| Compound | System | Method | Remark | Smallest bonded Ta–Ta distance [Å] | Largest bonded Ta–Ta distance [Å] | Ta–Mo bond length to the adsorbate [Å] | Ta–Cl bond length to the adsorbate [Å] |
|---|---|---|---|---|---|---|---|
| uncovered (110) face of tantalum | surface Ta atom (bonded to 10 Ta, and to Mo and Cl of the adsorbate; level with the adsorbate-free surface's top heavy atom) beside reacted MoCl5 (split into Mo (on Ta) and 5 × Cl (on Ta)), areal coverage of 0.81 per square nanometer | r²SCAN+rVV10 | other products may be lower | 2.81 | 3.45 | 2.49 | 2.54 |